CoNiPd in #44, -0.8% biaxial strain parallel to (001) by DFT (PBEsol) => volume 11.8 A^3/atom
Co3Fe5NiPt in #99, uniaxial [110] strain of -0.5% by DFT (PBEsol) => volume 11.4 A^3/atom